First-principles data

bare anatase TiO2(101), surface Ti atom (bonded to 5 O, and to N of the adsorbate; 0.7 Å below the adsorbate-free surface's top heavy atom) beside intact adsorbed benzotriazole, coverage 0.86 per nm²
functional: r2SCAN ΔSCF on r2SCAN+rVV10 geometries
remark: its lab check passed, but had no case like this; its calibration, in a metal, may not carry over; less sure, as electrons probably drifted into a level that the hole pulls down; less sure for a transition metal in a compound
Ti 2p3/2 core ionization energy (relative to the vacuum level of the surface with no adsorbate, calibrated using one experimental peak): 463.37 eV

clean TiN(100), surface Ti atom (bonded to 5 N and H; 0.1 Å below the adsorbate-free surface's top heavy atom; one of 2 alike) beside intact adsorbed SiH2, adsorbed at an areal density of 0.86/nm²
functional: RPBE ΔSCF on r2SCAN+rVV10 geometries
remark: its lab check passed, but had no case like this; its calibration, in a metal, may not carry over
binding energy of the Ti 2p3/2 photoemission line (zero at the Fermi level, calibrated using one measured line): 454.79 eV

clean C54 TiSi$_{2}$(001) surface, surface Ti atom (bonded to 7 Si, and to N of the adsorbate; 0.1 Å above the adsorbate-free surface's top heavy atom; one of 2 alike) beside intact adsorbed Zr(NMe2)4, adsorbed at an areal density of 0.64/nm²
functional: RPBE ΔSCF on r2SCAN+rVV10 geometries
remark: its lab check passed, but had no case like this; the thin slab distorts; the surface is metastable, as it has a lower form; its calibration, in a metal, may not carry over; a bond of the surface opens
binding energy of the Ti 2p3/2 photoemission line (zero at the Fermi level, calibrated using one measured line): 454.06 eV

TiN(111)/Hf$_{0.5}$Zr$_{0.5}$O$_{2}$ (orthorhombic)/TiN(111) + 5.6 O/nm², Ti atom (bonded to 1 O at 1.92 Å and 4 N at 2.00 to 2.29 Å; bonded to the added N; in the electrode's outer plane that the polarization points away from) at interstitial N (1.4 Å outside the electrode's outer plane that the polarization points away from) in a stack
functional: PBEsol ΔSCF on r2SCAN geometries
remark: atoms' shifts narrowly missed their lab check; one small model of the interface; the oxide has a head-to-head domain wall; includes a wider rearrangement of the stack; atoms move off their sites
Ti 2p3/2 CEBE (zero at E$_{F}$, scale calibrated to one measured line): 455.40 eV
shift in the titanium 2p binding energy from its average in the interior of the electrode in the structure without the defect: -0.19 eV
initial-state part of ΔE$_{B}$(Ti 2p) w.r.t. the mean E$_{B}$ of interior electrode sites with the defect absent: -0.17 eV
contribution of final-state effects to the titanium 2p XPS shift from the mean peak position inside the electrode of the defect-free system: -0.02 eV

monoclinic HfO2(001) between Ti3AlC(001) electrodes, Ti atom (bonded to 1 C at 2.08 Å, 4 Al at 2.77 to 2.92 Å and 4 Ti at 2.88 to 2.98 Å; 3.3 Å from the defect's centre; 4.1 Å into the electrode from the electrode's outer plane) at Cl on C's site (0.8 Å into the electrode from the electrode's outer plane) in a stack
functional: PBEsol ΔSCF on r2SCAN geometries
remark: atoms' shifts narrowly missed their lab check; one small model of the interface; includes a wider rearrangement of the stack; the stack's own moments are left out
Ti 2p3/2 CEBE (zero at E$_{F}$, scale calibrated to one measured line): 454.51 eV
shift in the titanium 2p binding energy from its average in the interior of the electrode in the structure without the defect: -0.08 eV
initial-state part of ΔE$_{B}$(Ti 2p) w.r.t. the mean E$_{B}$ of interior electrode sites with the defect absent: -0.03 eV
contribution of final-state effects to the titanium 2p XPS shift from the mean peak position inside the electrode of the defect-free system: -0.05 eV